BaRhCu2 in R3m, Sr substituting for Ba, 1 in 8
functional: vdW-DF-cx
near-Fermi-level density of states (DOS, window half-width ≈ 0.4 eV): 0.569 states/eV per atom